Computed values

Task: estimate the DFT-r2SCAN result for interstitial O at the coincidence interface of tetragonal MoSi2(110) with bcc Ta(110) (A = 1.06 nm² per solute, coincidence lattice of 3:7 surface meshes, azimuthal rotation 24.7°, Ta strained by 1.4% and -3.1%) (remark: this method missed its lab check; an idealized interface, with no sites tried inside the Ta; the conductor would break within itself first).
Answer: Rice-Wang change in the work of separation per solute atom (negative if embrittling) (solute on the MoSi2 fracture surface) 0.37 eV and change in the work of separation per area (solute on the MoSi2 fracture surface) 0.06 J/m²

Q: What does DFT-r2SCAN give for Si at the Σ5 (001) twist grain boundary in fcc Rh (solute concentration at the boundary of 1 atom/0.72 nm²) (remark: only its sign was checked against measurements)?
A: The Rice-Wang change in the work of separation per solute atom (negative if embrittling) (solute left where the cleavage finds it) is 0.03 eV and the change in the work of separation per area (solute left where the cleavage finds it) is 0.01 J/m².

Q: What does DFT-r2SCAN give for P at the Σ3 (110) twist grain boundary in bcc Mo (one solute atom per 0.84 nm²) (remark: only its sign was checked against measurements)?
A: The Rice-Wang change in the work of separation per solute atom (negative if embrittling) (solute at its most stable site on either fracture surface) is -2.03 eV and the change in the work of separation per area (solute at its most stable site on either fracture surface) is -0.39 J/m².

Task: estimate the DFT-r2SCAN result for interstitial N at the metastable form of the coincidence interface of Al3Sc(111) with N-terminated wurtzite AlN(000-1) (one impurity atom per 1.16 nm², near-coincidence match of 4:13 surface cells, in-plane rotation 13.9°, misfit accommodated by straining AlN 3.2% and 3.2%) (remark: this method missed its lab check; an idealized interface, with no sites tried inside the AlN; the clean interface may be only metastable; the fracture surfaces are metastable; the conductor would break within itself first).
Answer: Rice-Wang change in the work of separation per solute atom (negative if embrittling) (solute on the Al3Sc fracture surface) 0.28 eV and change in the work of separation per area (solute on the Al3Sc fracture surface) 0.04 J/m²

Task: estimate the RPBE result for cobalt at the coincidence-lattice interface of rhodium (111) with the (0001) face of β-phase Si₃N₄ (one impurity atom per 1.56 nm², near-coincidence match of 25:3 surface cells, in-plane rotation 30°, misfit accommodated by straining Si₃N₄ 2% and 2%) (remark: the same calculation in r2SCAN missed its lab check; an idealized interface, with no sites tried inside the Si3N4).
Answer: Rice-Wang change in the work of separation per solute atom (negative if embrittling) (solute on the Rh fracture surface) 0.01 eV

Task: estimate the DFT-PBEsol result for Ti at the Σ13 (31-40)[0001] symmetric tilt grain boundary in hcp Ru (one solute atom per 0.83 nm²) (remark: only its sign in r2SCAN was checked against measurements).
Answer: Rice-Wang change in the work of separation per solute atom (negative if embrittling) (solute left where the cleavage finds it) 0.08 eV

Task: estimate the DFT-r2SCAN result for C segregated at the Σ9 (114)[11̄0] symmetric tilt grain boundary in bcc W (solute concentration at the boundary of 1 atom/0.85 nm²) (remark: only its sign was checked against measurements).
Answer: Rice-Wang change in the work of separation per solute atom (negative if embrittling) (solute at its most stable site on either fracture surface) 0.02 eV and change in the work of separation per area (solute at its most stable site on either fracture surface) 0.00 J/m²

Task: estimate the DFT-PBEsol result for interstitial O at the coincidence interface of C54 TiSi2(001) with Ta-terminated WC-type TaN(0001) (1 solute atom/1.38 nm², supercell matching 7:19 surface cells, rotation θ = 4.2°, ε(TaN) = -1.2%, -1.8%, with a < b < c) (remark: the same calculation in r2SCAN missed its lab check; an idealized interface, with no sites tried inside the TaN; the conductor would break within itself first).
Answer: Rice-Wang change in the work of separation per solute atom (negative if embrittling) (solute on the TaN fracture surface) -2.23 eV

Task: estimate the RPBE result for fluorine at the coincidence-lattice interface of copper (111) with the nitrogen-terminated (111) face of TiN (one impurity atom per 0.66 nm², near-coincidence match of 4:3 surface cells, in-plane rotation 30°, misfit accommodated by straining TiN -2.4% and -2.4%) (remark: the same calculation in r2SCAN missed its lab check; an idealized interface, with no sites tried inside the TiN).
Answer: Rice-Wang change in the work of separation per solute atom (negative if embrittling) (solute on the Cu fracture surface) -1.41 eV

Q: What does DFT-PBEsol give for interstitial F at the coincidence interface of Al3Sc(111) with Ti-terminated TiN(111) (one solute atom per 0.87 nm², matched at 1:4 surface cells, rotated by 0°, TiN strained by -3.4% and -3.4%) (remark: the same calculation in r2SCAN missed its lab check; an idealized interface, with no sites tried inside the TiN; the conductor would break within itself first)?
A: The Rice-Wang change in the work of separation per solute atom (negative if embrittling) (solute on the TiN fracture surface) is -2.79 eV.

Q: What does RPBE give for manganese at the coincidence-lattice interface of rhodium (111) with the tantalum-terminated (0001) face of WC-type TaN (one impurity atom per 1.00 nm², near-coincidence match of 16:13 surface cells, in-plane rotation 13.9°, misfit accommodated by straining TaN 1.5% and 1.5%) (remark: the same calculation in r2SCAN missed its lab check; an idealized interface, with no sites tried inside the TaN; the conductor would break within itself first)?
A: The Rice-Wang change in the work of separation per solute atom (negative if embrittling) (solute on the Rh fracture surface) is -0.09 eV.

Task: estimate the RPBE result for N at the coincidence interface of Mo(110) with Ru(0001) (one solute atom per 1.05 nm², matched at 15:16 surface cells, rotated by 24.7°, Ru strained by 3% and 0.9%) (remark: the same calculation in r2SCAN missed its lab check; an idealized interface, with no sites tried inside the Ru).
Answer: Rice-Wang change in the work of separation per solute atom (negative if embrittling) (solute on the Ru fracture surface) -1.22 eV

Q: What does RPBE give for N at the Σ27 (115) symmetric tilt grain boundary (tilt axis [11̄0]) in fcc Cu (solute concentration at the boundary of 1 atom/1.00 nm²) (remark: only its sign in r2SCAN was checked against measurements)?
A: The Rice-Wang change in the work of separation per solute atom (negative if embrittling) (solute at its most stable site on either fracture surface) is -0.89 eV.

Q: What does RPBE give for Cl substituting for Al at the coincidence interface of Al3Sc(111) with Si-terminated 3C-SiC(111) (one impurity atom per 1.16 nm², near-coincidence match of 4:13 surface cells, in-plane rotation 13.9°, misfit accommodated by straining SiC 4.1% and 4.1%) (remark: the same calculation in r2SCAN missed its lab check; an idealized interface, with no sites tried inside the SiC; the conductor would break within itself first; includes a transfer of charge that parted faces wouldn't have)?
A: The Rice-Wang change in the work of separation per solute atom (negative if embrittling) (solute on the SiC fracture surface) is -1.96 eV.

Q: What does DFT-PBEsol give for carbon at the coincidence-lattice interface of copper (111) with the tantalum-terminated (0001) face of WC-type TaN (one impurity atom per 0.66 nm², near-coincidence match of 4:3 surface cells, in-plane rotation 30°, misfit accommodated by straining TaN -0.6% and -0.6%) (remark: the same calculation in r2SCAN missed its lab check; an idealized interface, with no sites tried inside the TaN; the two sides sheared, so it depends on the coverage; the conductor would break within itself first)?
A: The Rice-Wang change in the work of separation per solute atom (negative if embrittling) (solute on the TaN fracture surface) is -0.68 eV.

Task: estimate the DFT-PBEsol result for Si substituting for Ir at the Σ3 (112)[11̄0] symmetric tilt grain boundary in IrAl with the CsCl structure (solute concentration at the boundary of 1 atom/0.88 nm²) (remark: not checked against measurements).
Answer: Rice-Wang change in the work of separation per solute atom (negative if embrittling) (solute at its most stable site on either fracture surface) -3.24 eV

Task: estimate the DFT-PBEsol result for Ti on the Al sublattice at the Σ5 (310)[001] symmetric tilt GB of θ-phase CuAl₂ (solute concentration at the boundary of 1 atom/0.91 nm²) (remark: not checked against measurements).
Answer: Rice-Wang change in the work of separation per solute atom (negative if embrittling) (solute at its most stable site on either fracture surface) 0.33 eV

Q: What does RPBE give for Al substituting for Si at the (114)[1-10] symmetric tilt grain boundary in C11b WSi2 (one solute atom per 0.82 nm²) (remark: not checked against measurements)?
A: The Rice-Wang change in the work of separation per solute atom (negative if embrittling) (solute at its most stable site on either fracture surface) is 0.15 eV.

Q: What does DFT-r2SCAN give for S replacing Si at the (112)[11̄0] STGB in C11b MoSi₂ (solute concentration at the boundary of 1 atom/0.82 nm²) (remark: not checked against measurements)?
A: The Rice-Wang change in the work of separation per solute atom (negative if embrittling) (solute at its most stable site on either fracture surface) is -2.02 eV, the change in the work of separation per area (solute at its most stable site on either fracture surface) is -0.40 J/m² and the free-surface segregation energy from a substitutional site in bulk MoSi2 (negative if bound) (solute at its most stable site on either fracture surface) is -3.12 eV.

Q: What does DFT-PBEsol give for Mn substituting for Ni at the coincidence interface of NiAl(110) with O-terminated α-quartz SiO2(0001) (one solute atom per 1.74 nm², matched at 15:8 surface cells, rotated by 30°, SiO2 strained by 2.9% and 0.8%) (remark: the same calculation in r2SCAN missed its lab check; an idealized interface, with no sites tried inside the SiO2; the partner has distorted; the conductor would break within itself first; the fracture surfaces are metastable; the bare oxygen-rich face may have a lower form)?
A: The Rice-Wang change in the work of separation per solute atom (negative if embrittling) (solute on the NiAl fracture surface) is -0.43 eV.

Q: What does DFT-PBEsol give for C in an interstitial site at the commensurate Al₃Sc(111)/TaN(0001) interface, TaN in the WC-type structure with Ta termination (one impurity atom per 0.87 nm², near-coincidence match of 1:4 surface cells, in-plane rotation 0°, misfit accommodated by straining TaN -1.6% and -1.6%) (remark: the same calculation in r2SCAN missed its lab check; an idealized interface, with no sites tried inside the TaN; a lower, rearranged form isn't counted; the conductor would break within itself first)?
A: The Rice-Wang change in the work of separation per solute atom (negative if embrittling) (solute on the TaN fracture surface) is -0.33 eV.

Q: What does DFT-PBEsol give for Cl-for-Si substitution at the (101) twin interface in MnP-type NiSi (solute concentration at the boundary of 1 atom/1.01 nm²) (remark: not checked against measurements; the fracture surfaces are metastable)?
A: The Rice-Wang change in the work of separation per solute atom (negative if embrittling) (solute at its most stable site on either fracture surface) is -3.24 eV.

Task: estimate the DFT-r2SCAN result for interstitial boron impurity at the Σ5 (210)[001] symmetric tilt grain boundary of CsCl-type RuAl (solute concentration at the boundary of 1 atom/1.19 nm²) (remark: not checked against measurements; the host has moments that may be an artifact).
Answer: Rice-Wang change in the work of separation per solute atom (negative if embrittling) (solute left where the cleavage finds it) -0.19 eV, change in the work of separation per area (solute left where the cleavage finds it) -0.03 J/m² and free-surface segregation energy from an interstitial site in bulk RuAl (negative if bound) (solute left where the cleavage finds it) -1.39 eV

Task: estimate the RPBE result for interstitial B at the (131) twin boundary in C54 TiSi2 (one solute atom per 0.73 nm², with a the shortest axis and c the longest) (remark: not checked against measurements).
Answer: Rice-Wang change in the work of separation per solute atom (negative if embrittling) (solute at its most stable site on either fracture surface) -0.40 eV

Q: What does DFT-PBEsol give for interstitial H at the coincidence interface of B20 CoSi(001) with Ru(0001) (A = 0.96 nm² per solute, coincidence lattice of 5:15 surface meshes, azimuthal rotation 11.6°, Ru strained by 2.5% and -1.4%) (remark: the same calculation in r2SCAN missed its lab check; an idealized interface, with no sites tried inside the Ru; the interface was relaxed in a higher electronic state; the conductor would break within itself first)?
A: The Rice-Wang change in the work of separation per solute atom (negative if embrittling) (solute on the CoSi fracture surface) is -0.27 eV.

Q: What does DFT-r2SCAN give for Ag segregant at the Σ11 (113)[11̄0] STGB in fcc Ir (solute concentration at the boundary of 1 atom/0.86 nm²) (remark: only its sign was checked against measurements)?
A: The Rice-Wang change in the work of separation per solute atom (negative if embrittling) (solute left where the cleavage finds it) is -1.35 eV and the change in the work of separation per area (solute left where the cleavage finds it) is -0.25 J/m².

Task: estimate the DFT-r2SCAN result for tetragonal-phase WSi₂(110) / TiN(111) (N-terminated) coincidence interface containing interstitial C (one impurity atom per 0.71 nm², near-coincidence match of 4:9 surface cells, in-plane rotation 0.2°, misfit accommodated by straining TiN 1.2% and 0.4%) (remark: this method missed its lab check; an idealized interface, with no sites tried inside the TiN).
Answer: Rice-Wang change in the work of separation per solute atom (negative if embrittling) (solute on the TiN fracture surface) 0.27 eV and change in the work of separation per area (solute on the TiN fracture surface) 0.06 J/m²

Q: What does DFT-r2SCAN give for H solute at the Rh(111)∥bcc-Ta(110) CSL interface (A = 0.75 nm² per solute, coincidence lattice of 6:5 surface meshes, azimuthal rotation 19.5°, Ta strained by -0.4% and -2.4%) (remark: this method missed its lab check; an idealized interface, with no sites tried inside the Ta; the host has moments that may be an artifact; the conductor would break within itself first)?
A: The Rice-Wang change in the work of separation per solute atom (negative if embrittling) (solute on the Ta fracture surface) is -1.20 eV and the change in the work of separation per area (solute on the Ta fracture surface) is -0.26 J/m².

Q: What does RPBE give for Sn at the coincidence interface of Mo(110) with Ti-terminated TiN(111) (one solute atom per 0.98 nm², matched at 14:13 surface cells, rotated by 0.8°, TiN strained by 0.2% and -2.7%) (remark: the same calculation in r2SCAN missed its lab check; an idealized interface, with no sites tried inside the TiN)?
A: The Rice-Wang change in the work of separation per solute atom (negative if embrittling) (solute on the Mo fracture surface) is -1.60 eV.

Task: estimate the RPBE result for Cl substituting for Al at the Σ7 (321)[-111] symmetric tilt grain boundary in CsCl-type NiAl (1 solute atom per 0.92 nm²) (remark: not checked against measurements).
Answer: Rice-Wang change in the work of separation per solute atom (negative if embrittling) (solute at its most stable site on either fracture surface) -3.29 eV

Task: estimate the RPBE result for Ti substituting for Al at the Σ3 (111)[11̄0] symmetric tilt grain boundary in RhAl with the CsCl structure (solute concentration at the boundary of 1 atom/0.61 nm²) (remark: not checked against measurements; the fracture surfaces are metastable).
Answer: Rice-Wang change in the work of separation per solute atom (negative if embrittling) (solute at its most stable site on either fracture surface) -0.42 eV

Task: estimate the DFT-r2SCAN result for chlorine at the coincidence-lattice interface of molybdenum (110) with the tantalum-terminated (0001) face of WC-type TaN (one impurity atom per 1.05 nm², near-coincidence match of 15:14 surface cells, in-plane rotation 0.4°, misfit accommodated by straining TaN 1.4% and -0.7%) (remark: this method missed its lab check; an idealized interface, with no sites tried inside the TaN; the host has moments that may be an artifact).
Answer: Rice-Wang change in the work of separation per solute atom (negative if embrittling) (solute on the TaN fracture surface) -6.43 eV and change in the work of separation per area (solute on the TaN fracture surface) -0.98 J/m²